Within PBE, Ge2ZrTiO6 in I4mm is found to have a hole effective mass (harmonic mean over directions) of 0.683 m0.
SnGeO4 in P-421m (+3.38% shear strain between [100] and [001]) was studied in PET-OMat-S (machine-learned potential), where its E_strain equals 3.902 meV/atom and its τ equals 3.304 GPa.
Within LDA, PbCdSe2 in P3m1 is found to have an electron effective mass of 0.32 m0.
TiTa2NbRu4 in Cmmm (at 16 GPa) was studied in PBE, where its maximum first-shell Ru–neighbour separation r_max equals 3.238 angstrom and its volumetric strain equals -5.720 %.
SnGe3Se4 in R3m was studied in PBEsol, where its mean atomic volume equals 23.3 Å³ per atom.
Within PBEsol, VTaO4 in I-4m2 (-3% biaxial strain in the (110) plane) is found to have a mean density of states in a window of roughly ±0.2 eV centred on EF of 0.547 states/eV per atom, a spin polarization P close to the Fermi level of 91.36 %, a largest atomic spin magnetic moment of 1.720 μ_B, an E_strain of 12.65 meV/atom and a mean in-plane stress (negative in compression) of -5.071 GPa.
SrLa2MnO5 in I4/mcm was studied in PBE+U, where its unit-cell edge length a equals 6.895 angstrom and its c lattice constant equals 11.78 angstrom.
NaLi2 in Fd-3m (at 2.5 GPa) was studied in WC, where its mean atomic volume equals 22.4 Å³ per atom.
Within PET-MAD-S 1.6 (machine-learned potential), Ge3Si in R3m is found to have an enthalpy of formation of 0.00 eV per atom.
Within LDA, MoReS2Se2 in P3m1 (remark: doubtful: it includes the strain energy of another functional's geometry) is found to have an enthalpy of formation of -0.60 eV per atom.
Sr2MnFe2O6 in C2/m was studied in PBE+U, where its largest atomic spin magnetic moment equals 4.010 μ_B.
ilmenite-type MgGeO3 in R-3 was studied in PET-MAD-S 1.6+D3(BJ) (machine-learned potential), where its polycrystalline shear modulus in the Voigt-Reuss-Hill approximation equals 108.5 GPa, its VRH Young's modulus equals 272.5 GPa, its elastic stiffness c11 equals 381.0 GPa, its elastic stiffness c12 equals 142.3 GPa, its elastic stiffness c13 equals 84.03 GPa and its elastic stiffness c33 equals 311.1 GPa.